Relaxed structures from a DFT study of cyclo[C(CH3)(O)CHCHCHCH] adsorbed on Rh(100)

They can include metastable forms and reference structures, such as a clean host or a free molecule. Learned potentials proposed many of the starting structures, and made any amorphous part.

A slab (C6H7ORh80), relaxed in rev-vdW-DF2 with the first 48 atoms held:
94
Lattice="10.7803 0 0 0 10.7803 0 0 0 25" pbc="T T F"
Rh 0 0 6
Rh 2.695 0 6
Rh 5.39 0 6
Rh 8.085 0 6
Rh 0 2.695 6
Rh 2.695 2.695 6
Rh 5.39 2.695 6
Rh 8.085 2.695 6
Rh 0 5.39 6
Rh 2.695 5.39 6
Rh 5.39 5.39 6
Rh 8.085 5.39 6
Rh 0 8.085 6
Rh 2.695 8.085 6
Rh 5.39 8.085 6
Rh 8.085 8.085 6
Rh 1.347 1.347 7.906
Rh 4.043 1.347 7.906
Rh 6.738 1.347 7.906
Rh 9.433 1.347 7.906
Rh 1.347 4.043 7.906
Rh 4.043 4.043 7.906
Rh 6.738 4.043 7.906
Rh 9.433 4.043 7.906
Rh 1.347 6.738 7.906
Rh 4.043 6.738 7.906
Rh 6.738 6.738 7.906
Rh 9.433 6.738 7.906
Rh 1.347 9.433 7.906
Rh 4.043 9.433 7.906
Rh 6.738 9.433 7.906
Rh 9.433 9.433 7.906
Rh 0 0 9.811
Rh 2.695 0 9.811
Rh 5.39 0 9.811
Rh 8.085 0 9.811
Rh 0 2.695 9.811
Rh 2.695 2.695 9.811
Rh 5.39 2.695 9.811
Rh 8.085 2.695 9.811
Rh 0 5.39 9.811
Rh 2.695 5.39 9.811
Rh 5.39 5.39 9.811
Rh 8.085 5.39 9.811
Rh 0 8.085 9.811
Rh 2.695 8.085 9.811
Rh 5.39 8.085 9.811
Rh 8.085 8.085 9.811
Rh 4.044 1.35 11.722
Rh 6.738 1.345 11.719
Rh 1.348 1.355 11.728
Rh 9.431 1.35 11.723
Rh 4.041 4.048 11.729
Rh 6.738 4.044 11.726
Rh 9.434 4.048 11.729
Rh 1.347 6.727 11.741
Rh 4.022 6.739 11.746
Rh 6.738 6.737 11.725
Rh 9.454 6.739 11.746
Rh 1.347 9.432 11.739
Rh 4.033 9.419 11.739
Rh 6.738 9.433 11.723
Rh 9.443 9.419 11.74
Rh 1.348 4.042 11.752
Rh 2.702 0.013 13.539
Rh 10.773 0.013 13.539
Rh 5.399 2.693 13.547
Rh 8.076 2.693 13.547
Rh 5.4 5.386 13.544
Rh 8.075 5.386 13.544
Rh 5.404 8.086 13.549
Rh 8.071 8.086 13.549
Rh 5.393 0.002 13.552
Rh 8.082 0.002 13.552
Rh 2.713 2.669 13.554
Rh 10.762 2.669 13.554
Rh 2.748 8.095 13.627
Rh 10.726 8.095 13.627
Rh 2.729 5.39 13.693
Rh 10.745 5.39 13.693
O 1.348 8.016 15.158
C 0.609 4.565 15.632
C 2.084 4.564 15.631
C 0.15 5.92 15.733
C 2.545 5.919 15.733
H 0.032 3.694 15.96
H 2.661 3.692 15.958
C 1.348 6.837 16
H 3.511 6.182 16.171
H 9.964 6.184 16.172
C 1.348 7.341 17.443
H 0.453 7.954 17.623
H 2.24 7.959 17.621
H 1.351 6.496 18.148

A slab (C6H7ORh80), relaxed in rev-vdW-DF2 with the first 48 atoms held:
94
Lattice="10.7803 0 0 0 10.7803 0 0 0 25" pbc="T T F"
Rh 0 0 6
Rh 2.695 0 6
Rh 5.39 0 6
Rh 8.085 0 6
Rh 0 2.695 6
Rh 2.695 2.695 6
Rh 5.39 2.695 6
Rh 8.085 2.695 6
Rh 0 5.39 6
Rh 2.695 5.39 6
Rh 5.39 5.39 6
Rh 8.085 5.39 6
Rh 0 8.085 6
Rh 2.695 8.085 6
Rh 5.39 8.085 6
Rh 8.085 8.085 6
Rh 1.347 1.347 7.906
Rh 4.043 1.347 7.906
Rh 6.738 1.347 7.906
Rh 9.433 1.347 7.906
Rh 1.347 4.043 7.906
Rh 4.043 4.043 7.906
Rh 6.738 4.043 7.906
Rh 9.433 4.043 7.906
Rh 1.347 6.738 7.906
Rh 4.043 6.738 7.906
Rh 6.738 6.738 7.906
Rh 9.433 6.738 7.906
Rh 1.347 9.433 7.906
Rh 4.043 9.433 7.906
Rh 6.738 9.433 7.906
Rh 9.433 9.433 7.906
Rh 0 0 9.811
Rh 2.695 0 9.811
Rh 5.39 0 9.811
Rh 8.085 0 9.811
Rh 0 2.695 9.811
Rh 2.695 2.695 9.811
Rh 5.39 2.695 9.811
Rh 8.085 2.695 9.811
Rh 0 5.39 9.811
Rh 2.695 5.39 9.811
Rh 5.39 5.39 9.811
Rh 8.085 5.39 9.811
Rh 0 8.085 9.811
Rh 2.695 8.085 9.811
Rh 5.39 8.085 9.811
Rh 8.085 8.085 9.811
Rh 4.036 1.344 11.737
Rh 6.731 1.35 11.726
Rh 9.424 1.357 11.728
Rh 1.349 4.036 11.726
Rh 4.043 4.043 11.726
Rh 6.735 4.045 11.72
Rh 9.43 4.05 11.725
Rh 1.347 6.737 11.741
Rh 4.036 6.745 11.737
Rh 6.738 6.737 11.726
Rh 9.436 6.745 11.737
Rh 1.355 9.425 11.742
Rh 4.043 9.433 11.741
Rh 6.744 9.432 11.726
Rh 1.341 1.326 11.763
Rh 9.454 9.439 11.763
Rh 5.39 0.008 13.55
Rh 8.057 0.007 13.547
Rh 8.074 2.707 13.55
Rh 10.774 2.724 13.547
Rh 2.698 5.356 13.544
Rh 10.772 5.391 13.55
Rh 5.424 8.082 13.544
Rh 10.751 0.03 13.591
Rh 2.701 2.696 13.553
Rh 5.386 2.696 13.553
Rh 5.392 5.388 13.553
Rh 8.084 5.395 13.553
Rh 0.03 8.098 13.646
Rh 8.085 8.079 13.553
Rh 2.683 10.75 13.645
Rh 2.736 8.043 13.659
O 10.744 0.048 15.526
C 1.952 7.808 15.696
C 0.631 8.432 15.659
C 2.972 8.822 15.696
C 2.356 10.147 15.657
H 2.115 6.78 16.028
H 4 8.654 16.028
C 0.876 9.912 16.067
H 2.865 0.191 16.181
H 10.584 7.93 16.183
C 0.753 10.038 17.599
H 0.987 0.289 17.9
H 10.503 9.807 17.903
H 1.442 9.349 18.107

A slab (C6H7ORh80), relaxed in rev-vdW-DF2 with the first 48 atoms held:
94
Lattice="10.7803 0 0 0 10.7803 0 0 0 25" pbc="T T F"
Rh 0 0 6
Rh 2.695 0 6
Rh 5.39 0 6
Rh 8.085 0 6
Rh 0 2.695 6
Rh 2.695 2.695 6
Rh 5.39 2.695 6
Rh 8.085 2.695 6
Rh 0 5.39 6
Rh 2.695 5.39 6
Rh 5.39 5.39 6
Rh 8.085 5.39 6
Rh 0 8.085 6
Rh 2.695 8.085 6
Rh 5.39 8.085 6
Rh 8.085 8.085 6
Rh 1.347 1.347 7.906
Rh 4.043 1.347 7.906
Rh 6.738 1.347 7.906
Rh 9.433 1.347 7.906
Rh 1.347 4.043 7.906
Rh 4.043 4.043 7.906
Rh 6.738 4.043 7.906
Rh 9.433 4.043 7.906
Rh 1.347 6.738 7.906
Rh 4.043 6.738 7.906
Rh 6.738 6.738 7.906
Rh 9.433 6.738 7.906
Rh 1.347 9.433 7.906
Rh 4.043 9.433 7.906
Rh 6.738 9.433 7.906
Rh 9.433 9.433 7.906
Rh 0 0 9.811
Rh 2.695 0 9.811
Rh 5.39 0 9.811
Rh 8.085 0 9.811
Rh 0 2.695 9.811
Rh 2.695 2.695 9.811
Rh 5.39 2.695 9.811
Rh 8.085 2.695 9.811
Rh 0 5.39 9.811
Rh 2.695 5.39 9.811
Rh 5.39 5.39 9.811
Rh 8.085 5.39 9.811
Rh 0 8.085 9.811
Rh 2.695 8.085 9.811
Rh 5.39 8.085 9.811
Rh 8.085 8.085 9.811
Rh 4.045 1.347 11.721
Rh 9.43 1.336 11.747
Rh 1.339 1.352 11.748
Rh 1.336 4.034 11.738
Rh 4.035 4.046 11.718
Rh 6.735 4.043 11.717
Rh 9.432 4.02 11.745
Rh 1.347 6.727 11.723
Rh 4.045 6.735 11.719
Rh 6.737 6.745 11.725
Rh 9.434 6.736 11.725
Rh 1.344 9.43 11.722
Rh 4.049 9.428 11.718
Rh 6.752 9.441 11.741
Rh 6.746 1.337 11.753
Rh 9.423 9.445 11.761
Rh 2.695 2.701 13.549
Rh 5.356 2.712 13.533
Rh 5.384 5.396 13.548
Rh 8.081 5.41 13.541
Rh 0.016 8.039 13.538
Rh 2.702 8.077 13.544
Rh 8.079 8.064 13.55
Rh 2.739 10.77 13.53
Rh 5.375 10.77 13.546
Rh 8.058 2.82 13.587
Rh 0.004 5.382 13.555
Rh 2.692 5.389 13.551
Rh 5.387 8.084 13.552
Rh 0.07 10.72 13.643
Rh 10.721 2.656 13.67
Rh 8.11 10.678 13.8
O 7.784 1.52 15.095
C 10.242 1.925 15.645
C 0.442 0.847 15.673
C 10.579 10.338 15.717
C 9.139 10.536 15.736
H 1.493 1.006 15.922
C 8.89 1.244 15.991
H 0.293 9.426 16.058
H 10.468 2.845 16.204
H 8.5 9.808 16.252
C 8.446 1.589 17.404
H 8.255 2.67 17.481
H 7.522 1.047 17.649
H 9.226 1.315 18.13
